DFT results

Formula, Symmetry, System, Functional, Result
β-carborundum, -, "complex of B substituting for Si and P substituting for Si (B(Si)–P(Si)), 3C polytype, charge 0, Cs symmetry, local vibrational mode: the 2nd highest of 4, mostly of atoms other than the defect's P and B, in a phonon gap", r²SCAN, share of the mode's kinetic energy (on a C 1.84 Å from the defect's P) 0.03
zinc-blende InP, F-43m, "Si on In's site next to interstitial H, charge 0, C3v symmetry, local vibrational mode: the 2nd highest of 7, a bend or wag of H across its bond to Si, 2-fold degenerate", r²SCAN, share of the mode's kinetic energy (on the defect's H) 0.98